Computed values

We ran r2SCAN on S₈SrW₆ (space group R3̄, rhombohedral) and found that its mean Bader charge on strontium atoms is 1.58 e, its mean Bader charge on tungsten atoms is 1.08 e and its mean Bader charge on sulfur atoms is -1.01 e.

We ran r2SCAN on Co₂ScTi₂ (space group I4/mmm, tetragonal) and found that its worst-axis resistivity scaling figure of merit ρ0 × λ is 16.9 ×10⁻¹⁶ Ω m².

When Ni₆PZn (space group R3̄m, rhombohedral) is calculated with r2SCAN, the Vzz(Zn) is -1.45 ×10²¹ V/m², the (Vxx − Vyy)/Vzz at the Zn site is 0.00, the Zn quadrupolar coupling constant CQ (absolute value) is 4.29 MHz, the highest-frequency Zn NQR line is 1.29 MHz, the Vzz(P) is -4.04 ×10²¹ V/m² and the (Vxx − Vyy)/Vzz at the P site is 0.00.

When IrO₄Sn (space group Cmmm, orthorhombic) is calculated with r2SCAN, the density of states at the Fermi level is 0.14 per eV per atom.

When Ba₂BiNbO₆ (space group R3̄, rhombohedral) is calculated with r2SCAN, the mean Ba Bader volume is 23.3 Å3, the mean Bi Bader volume is 16.8 Å3, the mean Nb Bader volume is 8.9 Å3 and the mean O Bader volume is 14.2 Å3.

We ran r2SCAN on SnSr₂Zn₂ (space group C2/m, monoclinic) and found that its shear modulus is 24.3 GPa, its Young's modulus of elasticity is 59.4 GPa, its Poisson's coefficient ν is 0.22, its mass per unit volume is 4.96 g/cm^3, its incompressibility K is 35.2 GPa and its universal anisotropy index (5G_V/GR + KV/KR − 6) is 0.25.

When Cl₆LiRbTe (space group P312, trigonal) is calculated with r2SCAN shifted to the HSE06 gap+SOC, the energy at which direct absorption first reaches 1 per micrometre is 3.52 eV, the theoretical absorption onset energy minus bandgap is 0.01 eV, the energy at which direct absorption first reaches 10 per micrometre is 3.55 eV, the α_dir(589 nm) is 0.00 per μm and the theoretical maximum power conversion efficiency of a 0.5 μm thick solar cell from direct absorption is 1.2 %.

When Cs2ScInTe4 (space group Fddd) is calculated with r2SCAN+rVV10, the theoretical VBM–CBM gap is 2.12 eV.

When MnIrZn2 (space group Fm-3m) is calculated with r2SCAN, the shortest Ir–Zn distance is 2.61 angstrom and the shortest Mn–Zn distance is 2.61 angstrom.

When Co₂Ni (space group Pnma, orthorhombic) is calculated with r2SCAN, the Fermi-level DOS projected onto Co 3d orbitals (per eV per Co atom) is 0.76 and the Fermi-level DOS projected onto Ni 3d orbitals (per eV per Ni atom) is 0.71.

We ran r2SCAN on VWRhIr (space group I-4m2) and found that its L* value is 84, its a* value is -2, its CIELAB b* is 3 and its C* (CIELAB color) is 4.

When CoMnO₆Se (space group C2/c, monoclinic) is calculated with r2SCAN+U, the mean Co Bader volume is 6.9 Å3, the mean Mn Bader volume is 8.3 Å3, the mean Se Bader volume is 6.2 Å3 and the mean O Bader volume is 10.7 Å3.

When C₈H₈Cl₂O₆ (space group P2₁/c, monoclinic) is calculated with r2SCAN+rVV10, the mean Bader charge on carbon atoms is 0.47 e, the mean Bader charge on hydrogen atoms is 0.52 e, the mean Bader charge on oxygen atoms is -1.24 e and the mean Bader charge on chlorine atoms is -0.21 e.

When GePtS₃ (space group C2/m, monoclinic) is calculated with r2SCAN+rVV10, the shear modulus is 15.1 GPa, the Young's modulus of elasticity is 39.0 GPa, the Poisson's coefficient ν is 0.29, the mass per unit volume is 5.60 g/cm^3, the incompressibility K is 23.9 GPa and the universal anisotropy index (5G_V/GR + KV/KR − 6) is 6.0.

When MnAg3Zn12 (space group P4/mmm) is calculated with r2SCAN, the mean Bader charge on manganese atoms is 0.43 e, the mean Bader charge on silver atoms is -0.37 e and the mean Bader charge on zinc atoms is 0.06 e.

We ran r2SCAN+SOC on AgNp₃O₁₂Tl₂ (space group R3̄m, rhombohedral) and found that its valence-band spin-splitting energy is 0.00 meV, its linear spin-splitting coefficient for holes is 0.00 eV Å, its spin-splitting energy ΔE (CB) is 0.00 meV and its linear spin-splitting coefficient of the conduction band is 0.00 eV Å.